Compound, Symmetry, Case, Functional, Remark, Result
monolayer WSe2, -, "etch step Cl2(g) → Cl (held as an anion, near the surface but with no covalent bond to it) + Cl (on 1 Se) (Cl2 breaking its Cl-Cl bond), 1.51 nm² cell", r²SCAN+rVV10, not checked against measurements, adsorption energy before reaction (negative if bound) -0.28 eV; reaction energy (from the separated reactants to the product) 0.69 eV
the reaction Rh(MeCp)(chd)* → Rh(cyclo[CH2CHCHCHCHCH])(MeCp)* + H* on Rh(111) precovered with 1.3 (MeCp) per nm², -, "1.57 nm² cell, chd: 1,3-cyclohexadiene", rev-vdW-DF2, this method missed its lab check on clean surfaces' barriers, "activation barrier from the adsorbed reactant 0.64 eV; energy of the transition state less that on the clean surface, both relative to the gas 0.26 eV"
a-InGaZnO (In:Ga:Zn = 2:1:3), -, "O atom (bonded to 2 In and 2 Zn at 2.00 to 2.14 Å), quenched structure 7, no defects", r2SCAN meta-GGA, "such values missed their lab check; a learned potential made the glass; the sign means little, as η is near 1", quadrupole coupling C_Q of ¹⁷O 2.92 MHz; field-gradient asymmetry η 0.97
amorphous SiO2 sandwiched between W(110) electrodes with 1.8 additional O atoms/nm², -, W atom (bonded to 1 O at 2.16 Å and 8 W at 2.63 to 3.20 Å; 3.2 Å from the defect's centre; in the electrode's outer plane) at a W vacancy (in the electrode's outer plane) in a stack, PBEsol ΔSCF on r²SCAN geometries, "atoms' shifts narrowly missed their lab check; one small model of the interface; the stack has a lower, rebuilt form", "core-level W 4f7/2 binding energy (from the Fermi level, calibrated to one measured line) 30.98 eV; core-level W 4f binding-energy shift (relative to the mean line inside the electrode without the defect) -0.17 eV; initial-state part of the W 4f shift (relative to the mean line inside the electrode without the defect) -0.04 eV; final-state (screening) part of the W 4f shift (relative to the mean line inside the electrode without the defect) -0.13 eV"
HfZrO4 (hafnium zirconate), Pc, "titanium–fluorine complex (TiHf–FO), polar orthorhombic phase, Hf and Zr in alternate (001) planes, charge +2, spin 1/2, on the O site with 1 Hf and 2 Zr at a mean 2.11 Å, about C1 symmetry, nucleus: O with 2 Hf at 2.06 to 2.11 Å and 1 Zr at 2.19 Å, 2.78 Å from the atom with the most spin", HSE06 hybrid DFT, -, isotropic ¹⁷O hyperfine coupling a -4.47 MHz; axial ¹⁷O hyperfine coupling b (A∥ = a + 2b) -4.57 MHz; quadrupole coupling eQVzz/h of ¹⁷O 1.05 MHz; field-gradient asymmetry η 0.57; net spin on the atom (in its Voronoi cell) 0.025 electrons; net s spin on the atom (in its PAW sphere) 0.001 electrons
"a 5-atom Rh cluster on θ-TaN(0001), with a full layer of NH in the places of the next N", -, -, GGA-PBEsol, "an idealized termination; the same calculation in r2SCAN+rVV10 missed its lab check; reactions weren't searched for, so a lower one may exist", "energy of a form that breaks surface bonds, relative to the lowest intact form -1.56 eV"
"SiO2(101) (α-cristobalite, 4.9 single silanols/nm²)", -, "band of the antisymmetric deformation of CH3 bonded to Si (6 modes per cell) at the reacting site before the step O-SiMe3* + SiH2Cl2 → O-SiH2Cl* + SiMe3Cl (earlier: SiMe3(NMe2) binds at O-H and loses NMe2 as HNMe2), cell area 1.6 nm²", GGA-PBEsol, such values missed their lab check in r2SCAN+rVV10, harmonic wavenumber (intensity-weighted mean) 1388 cm-1
"solid Fe(C17H29)(C13H19) (C17H29 has SMILES CC(C)(C)c1cc(C(C)(C)C)[c-](C(C)(C)C)c1, C13H19 has SMILES C=C(C)[CH-]C1=CCC2CC1C2(C)C)", -, "molecular crystal, space group P212121, 4 formula units per primitive cell", rev-vdW-DF2, this method missed its lab check on differences between like compounds; this functional's sublimation energies depend on the pseudopotentials, static sublimation energy (no vibrations) 141.6 kJ/mol; sublimation enthalpy at 298 K (estimated as the static energy minus 2RT) 136.6 kJ/mol; energy to separate the crystal into unrelaxed molecules 144.5 kJ/mol; energy change of a free molecule on relaxing from its shape in the crystal -2.9 kJ/mol
"otherwise clean Si0.5Ge0.5(001)-2×1, strained to the lattice of Si (−2.0%)", -, "reaction SnH3* → SnH2* + H* (decomposition of an adsorbed fragment; the group's H moves to a surface Si atom that is three or more bonds from its site, and its Sn atom bonds to a surface Si atom that is two bonds from its site) at the two atoms of one dimer (Si-SnH3 and Si-H), 2.36 nm² cell", r²SCAN+rVV10, "this method missed its lab check on barriers; a state with two lone dangling bonds may have a lower, spin-polarized form; one random arrangement of the alloy", activation barrier 0.30 eV; reverse barrier 1.43 eV
amorphous ternary oxide containing gallium and zinc in a mole ratio of 1 to 5, -, "Zn atom (neighbours O at 1.89 and 1.95 Å; nearest metal Zn at 2.65 Å; 2.07 Å from the defect) with the most spin in its sphere at an O vacancy holding one H (charge 0; as H on metal; the missing O was bonded to 4 Zn; nearest metals Zn at 1.9 Å, Zn at 2.0 Å, Zn at 2.1 Å, Zn at 2.4 Å and Zn at 3.6 Å)", HSE06 on r²SCAN geometries, not checked against measurements; a learned potential made the glass; the isotropic part lacks core polarization; this form is never the stable one in HSE06, isotropic ⁶⁷Zn hyperfine coupling 452 MHz; principal ⁶⁷Zn hyperfine value (smallest in size) 440 MHz; principal ⁶⁷Zn hyperfine value (middle in size) 443 MHz; principal ⁶⁷Zn hyperfine value (largest in size) 474 MHz
perovskite CaTiO3 with 4 Bi for Ca and 4 Sc for Ti in 8 formula units, -, "one quasi-random cell, stress-free, space group Cc, pseudocubic axes a ≤ b ≤ c, single domain at 0 K and fixed strain", GGA-PBEsol, "the same calculation in r2SCAN+rVV10 missed its lab check; the perovskite cell's tilts and polarity may come from its cation order; the cell is polar, so this may be a frozen ferroelectric's response; r2SCAN+rVV10 overestimates undoped CaTiO3's permittivity", lowest principal static permittivity 36.8; middle principal static permittivity 45.3; highest principal static permittivity 51.1
(100)-oriented β-ZrF4 surface, -, "ligand transfer F* + Al(CH3)3 → CH3* + AlF(CH3)2, which hands CH3 to a top Zr atom (originally bonded to 6 F; already with 1 CH3 in place of as many F), 1.54 nm² surface cell", r²SCAN+rVV10, the product has a lower form, zero-point correction to the reaction energy (from the separated reactants to the separated products) -0.02 eV
reaction Zn(C2H5)2(g) + 1/2 [CoCl2]2(g) → Co(s) + ZnCl2(g) + C2H4(g) + C2H6(g), -, -, RPBE//rev-vdW-DF2, "this method missed its lab check, putting depositions too far uphill", electronic reaction energy -1.98 eV; reaction free energy with each gas at 1 bar (200 °C) -2.76 eV; reaction free energy with each gas at 1 bar (300 °C) -2.91 eV; reaction free energy with each gas at 1 bar (400 °C) -3.05 eV
"hydroxylated bixbyite Y2O3(111), with 3.1 bridging OH per nm²", -, "S atom (in CH3O3S; bonded to 3 O and C) of the adsorbed product of the step OH* + MeSO3H → O3SMe* + H2O, coverage 0.52 per nm²", r²SCAN+rVV10, the product may have lower forms, shortest bond length S-O 1.46 Å; longest bond length S-O 1.47 Å; bond length S-C 1.76 Å; height above the adsorbate-free surface's top heavy atom 1.3 Å
"Si(110), with one H on each top Si atom", -, "Cl atom (bonded to Si of the surface) of reacted ClF3 (split into Cl (on Si) and 3 × F (on Si)), coverage 0.80 per nm²", HSE06 ΔSCF on r²SCAN+rVV10 geometries, other products may be lower, "core-level Cl 2p3/2 binding energy (from the vacuum level of the adsorbate-free surface, calibrated to one measured line) 203.67 eV"
reaction Al(CH3)2(Cp)* → Al(CH3)(Cp)* + CH3* on Al/Cu-terminated θ-CuAl2(101), -, -, RPBE//rev-vdW-DF2, -, activation barrier from the adsorbed reactant 0.29 eV; energy of the transition state relative to the gas-phase reactant 0.25 eV